DFT results

Task: estimate the PW91 result for cubic Mg₂Sn.
Answer: lowest ω_opt(Γ) (< 0 if imaginary) 181.9 cm-1

Q: What does GGA-PBE give for Ca₃PVO₇ (I4mm)?
A: The total magnetic moment per atom is 0.13 Bohr magnetons per atom.